Simulation summary

HfZr2S6 (space group P-31m) was studied in evGW0@PBEsol, where its calculated bandgap equals 1.9 eV.
Within DD-RSH-CAM, GaAlZn3CdNa2S8 (space group P1) is found to have a calculated bandgap of 4.3 eV.
Within HSEsol, AlP3 (space group R-3m) is found to have a calculated bandgap of 0.0 eV.
MgSr5 (space group P-6m2) was studied in HSEsol+SOC, where its calculated bandgap equals 0.0 eV.